DFT results

DFT-r2SCAN predicts that Zn migration by the vacancy mechanism in HfN [Fm-3m] (on Hf's site, paired with a vacancy of Hf) has a Bader charge of Zn (in the lowest state) of 1.16 e, a magnetic moment of Zn (in the lowest state) of 0.0 μB, a relaxation volume (in the lowest state) of -4.7 Å³ and a shortest Zn-N distance (in the lowest state) of 2.12 Å. DFT-r2SCAN predicts that Zn on In's site at the I1 stacking fault on (0001) in InN [P63mc] (charge -1) has a Bader charge of Zn (on the site nearest the fault plane) of 1.12 e, a distance from Zn to its nearest atom (on the site nearest the fault plane) of 2.077 Å, a Bader charge of Zn (far from the fault) of 1.12 e and a distance from Zn to its nearest atom (far from the fault) of 2.077 Å. DFT-r2SCAN gives Ga on Zn's site next to a vacancy of Zn in wurtzite ZnO [P63mc] (charge -1) a Bader charge of Zn (one atom 4.0 Å from the defect's centre) of 1.27 e, a Bader charge of Zn (mean over 2 atoms 4.2 Å from the defect's centre) of 1.27 e and a Bader charge of Zn (mean over 2 atoms 4.6 Å from the defect's centre) of 1.28 e. DFT-r2SCAN gives Zn substituting for Mo at the unstable stacking fault for 1/2[1-11] slip on (110) in molybdenum [Im-3m, no. 229] a Bader charge of Zn (on the site nearest the fault plane) of -0.22 e, a distance from Zn to its nearest atom (on the site nearest the fault plane) of 2.708 Å, a Bader charge of Zn (far from the fault) of -0.14 e, a distance from Zn to its nearest atom (far from the fault) of 2.759 Å and a relaxation volume (far from the fault) of -1.7 Å³. r2SCAN on r2SCAN+rVV10 geometries gives a surface Zn atom (bonded to 3 O; 1.9 Å below the surface's top heavy atom; one of 2 alike) of bare a-InGaZnO₄ surface (remark: one small patch, and a learned potential made the glass) a Bader charge of Zn (ground state) of 1.25 e, a Bader charge of Zn (with the core hole, counting its charge) of 1.82 e and a range of the initial-state Zn 2p3/2 shifts over the like atoms (highest less lowest) of 0.30 eV. DFT-r2SCAN gives Zn_Ga at the (0001) I1 stacking fault in gallium nitride [P6₃mc, no. 186] (charge -1) a Bader charge of Zn (on the site nearest the fault plane) of 1.12 e, a distance from Zn to its nearest atom (on the site nearest the fault plane) of 2.018 Å, a Bader charge of Zn (far from the fault) of 1.12 e and a distance from Zn to its nearest atom (far from the fault) of 2.019 Å. DFT-r2SCAN gives the complex formed by F incorporated on the O sublattice and Zn incorporated on the Al sublattice in α-alumina [R-3c, no. 167] (charge 0, atom: Zn with 5 O at 1.89 to 2.22 Å and 1 F at 2.36 Å, part of the defect) a Bader charge of Zn (ground state) of 1.35 e. DFT-r2SCAN predicts that an extra Zn atom in ordinary-density amorphous SiO₂ built by bond switching (charge +1, mean over cells' lowest sites) (remark: the glass is a bond-switching model) has a Bader charge of Zn of 0.81 e and a net spin moment of 1 μB. DFT-r2SCAN predicts that an extra zinc atom in compacted amorphous SiO₂ (charge +2, mean over cells' lowest sites) (remark: the glass is a bond-switching model) has a Bader charge of Zn of 1.42 e and a net spin moment of 0 μB. DFT-r2SCAN predicts that an extra Zn atom in fluorosilicate glass (SiOF) with 7% F (charge 0, mean over cells' lowest sites) (remark: the glass is a bond-switching model) has a Bader charge of Zn of 0.10 e and a net spin moment of 0 μB. DFT-r2SCAN gives Zn migration by the interstitial mechanism in ZrN [Fm-3m] a Bader charge of Zn (at the transition state) of 0.51 e, a magnetic moment of Zn (at the transition state) of 0.0 μB, a relaxation volume (at the transition state) of 20.2 Å³, a shortest Zn-N distance (at the transition state) of 1.83 Å and a shortest Zn-Zr distance (at the transition state) of 2.25 Å. r2SCAN+rVV10 gives Zn adatom on a free-standing 1T-PtS₂ monolayer with a nearest-neighbour S divacancy across the layer, one vacancy in the top and one in the bottom face (where it lands) a Bader charge of Zn of 0.81 e, a Hirshfeld moment of Zn of 0.00 μB, a net spin moment of 0 μB, a shortest Zn-S distance of 2.30 Å and a shortest Zn-Pt distance of 2.42 Å. DFT-r2SCAN predicts that an extra Zn atom in hydrogenated amorphous silicon carbonitride (SiCN:H) with 39% H (charge 0, mean over cells) (remark: the glass is a bond-switching model) has a Bader charge of Zn (at the transition state of migration) of 0.41 e, a net spin moment (at the transition state of migration) of 0 μB, a distance from Zn to its nearest atom (at the transition state of migration) of 1.74 Å and a strain energy of the glass (at the transition state of migration) of 2.35 eV. r2SCAN (VASP) predicts that Zn on Ga's site at the coherent twin boundary on (111) in GaAs [F-43m] (a rotation twin, charge -1) has a Bader charge of Zn (on the site nearest the fault plane) of 0.6 e, a shortest Zn-As distance (on the site nearest the fault plane) of 2.439 Å, a displacement of Zn off its site (on the site nearest the fault plane) of 0.01 Å, a Bader charge of Zn (far from the fault) of 0.5 e, a shortest Zn-As distance (far from the fault) of 2.435 Å and a displacement of Zn off its site (far from the fault) of 0.00 Å. r2SCAN on r2SCAN+rVV10 geometries gives a Zn atom (in C2H5Zn; bonded to C, and to 3 Ru of the surface) of the adsorbed product of the step ZnEt2 → ZnEt* + Et* on pristine ruthenium (0001) substrate (coverage 0.99 per nm²) (remark: the product may have lower forms) a Bader charge of Zn (ground state) of 0.48 e, a Bader charge of Zn (with the core hole, counting its charge) of 0.75 e and an adsorbate's gain of Bader electrons with the core hole (which overstates the charge transfer) of 0.78. DFT-r2SCAN predicts that Zn diffusion by exchange with a vacancy in nickel monoaluminide [Pm-3m, no. 221] (on Al's site, paired with a vacancy of Al) has a Bader charge of Zn (in the lowest state) of 0.08 e, a magnetic moment of Zn (in the lowest state) of 0.0 μB, a relaxation volume (in the lowest state) of -7.0 Å³, a shortest Zn-Ni distance (in the lowest state) of 2.50 Å and a shortest Zn-Al distance (in the lowest state) of 2.75 Å.